Simulation summary

- isolated N⁰–Br⁰ atom pair, most stable electronic state found, plus sign indicates excess positive charge on the Br side: scalar-relativistic r2SCAN dipole moment (1.5 Å apart) 2.02 D, dipole moment (1.6 Å apart) 1.82 D
- an isolated pair of neutral Zn and Sr atoms, lowest electronic state found, positive if the Sr end is positive: scalar-relativistic r2SCAN dipole moment (0.6 Å apart) 3.85 D, dipole moment (0.7 Å apart) 4.46 D, dipole moment (0.8 Å apart) 5.18 D, dipole moment (0.9 Å apart) 5.83 D, dipole moment (1 Å apart) 6.33 D, dipole moment (1.1 Å apart) 6.70 D
- isolated As⁰–Pb⁰ atom pair, most stable electronic state found, plus sign indicates excess positive charge on the Pb side: scalar-relativistic r2SCAN dipole moment (0.35 Å apart) -2.72 D, dipole moment (0.4 Å apart) -3.51 D, dipole moment (0.45 Å apart) -0.43 D, dipole moment (0.5 Å apart) 2.50 D, dipole moment (0.6 Å apart) 0.87 D, dipole moment (0.7 Å apart) 0.79 D
- gaseous MoCl5(SMe): PBE0-D3(BJ) dipole moment 3.48 D, HOMO energy -7.89 eV, computed HOMO-LUMO gap 2.59 eV, zero-point energy 120.0 kJ/mol, standard entropy at 298 K 488 J/(mol K), harmonic wavenumber of the strongest infrared band 383 cm-1
- isolated Cr⁰–In⁰ atom pair, most stable electronic state found, plus sign indicates excess positive charge on the In side: scalar-relativistic r2SCAN dipole moment (0.25 Å apart) -0.64 D, dipole moment (0.3 Å apart) 1.60 D, dipole moment (0.35 Å apart) 1.74 D, dipole moment (0.4 Å apart) 1.52 D, dipole moment (0.45 Å apart) 0.99 D, dipole moment (0.5 Å apart) 0.59 D
- gaseous SiH2=NH, name: silanimine: ωB97M-V without VV10//ωB97X-D3(BJ) dipole moment 2.55 D, mean static electronic polarizability 5.67 Å³
- isolated S⁰–Sn⁰ atom pair, most stable electronic state found, plus sign indicates excess positive charge on the Sn side: scalar-relativistic r2SCAN dipole moment (0.25 Å apart) -0.35 D, dipole moment (0.3 Å apart) -1.90 D, dipole moment (0.35 Å apart) -2.38 D, dipole moment (0.4 Å apart) -2.67 D, dipole moment (0.45 Å apart) -2.61 D, dipole moment (0.5 Å apart) -1.99 D
- gaseous Ir(OH)3, name: trihydroxoiridium: ωB97M-V without VV10//ωB97X-D3(BJ) dipole moment 3.68 D